First-principles data

DFT-PBEsol run on Ta (Im-3m), kink in the step along [001] on the (110) surface, unreconstructed, from the vicinal (14 7 -1) surface with kinks 11.5 Å apart and terraces 7.0 Å wide, mean over the Ta atoms with 8 neighbours within 3.41 Å finished: atomic shift from the bulk-truncated position perpendicular to the vicinal plane (positive toward the vacuum) = -0.28 Å, mean bond strain with respect to the bulk crystal = -3.8 %, occupied d-band center relative to the Fermi level = -1.58 eV